HSE06@PBE predicts that Ge2N2O in Cmc21 has a calculated minimum direct band gap of 4.420 eV.
HSE06 hybrid DFT gives a sheet of CdHgBr4 a calculated minimum direct band gap of 3.249 eV.
DFT-LDA predicts that ordered Cd0.875Zn0.125S in P3m1 (+0.8% biaxial strain in the (11-20) plane) has a calculated minimum direct band gap of 0.892 eV.
revPBE gives Sc2InN3 in P-3m1 (at 3 GPa) a calculated minimum direct band gap of 2.175 eV.
mBJ predicts that ordered Zr0.5Hf0.5O2 in I-4m2 has a calculated minimum direct band gap of 5.237 eV.
GW (G0W0 from PBE) gives ordered PbZr0.5Ti0.5O3 in Pmm2 (+1.5% biaxial strain in the (010) plane) a calculated minimum direct band gap of 3.622 eV.
HSE06@PBE gives AZTS in I-42m (+1.5% biaxial strain in the (110) plane, other dimensions held) a calculated minimum direct band gap of 1.162 eV.
DFT (PBEsol) predicts that CdHf3O4H6 in Fm-3m (at 12 GPa) has a calculated minimum direct band gap of 2.086 eV.
AM05 predicts that sodium iodide in Fm-3m has a calculated minimum direct band gap of 3.648 eV. Measurements on it find a band gap of 5.8 eV.
HSE06@PBE gives WMoS6 in P21 a calculated minimum direct band gap of 1.521 eV.
HSE06@PBE predicts that indium(III) phosphate in P3121 (+1.5% shear strain between [1-100] and [11-20]) has a calculated minimum direct band gap of 5.102 eV.
HSE06 hybrid DFT predicts that CdI2-type tin(IV) selenide has a calculated minimum direct band gap of 1.566 eV. When it is measured, the smallest direct gap is 1.62 eV (CdI2 type, single crystal, 300 K, forbidden direct transitions, optical absorption edge).
r2SCAN meta-GGA gives rutile titania a calculated minimum direct band gap of 2.220 eV. As measured, it has a smallest direct gap of 3.2 eV (rutile).
DFT (PBE) predicts that a sheet of GeSe (+0.8% uniaxial strain in its plane, at right angles to a shortest lattice vector) has a calculated minimum direct band gap of 2.466 eV.
HSE06@PBE predicts that stannic oxide in P3221 (at 4 GPa) has a calculated minimum direct band gap of 2.954 eV. Experimentally, SnO2 (rutile, P42/mnm) at ambient pressure has a band gap of 3.5 eV.
PBEsol0 predicts that InAlO3 in P63/mmc has a calculated minimum direct band gap of 4.974 eV.